DFT results

crystal, symmetry, case, theory, mean atomic volume [Å³/atom]
CuPd2, No. 194, -, r2SCAN-L, 14.3
Cd3Hg2S4Te, Imm2, at 4 GPa, PET-MAD-S 1.6 (machine-learned potential), 25.7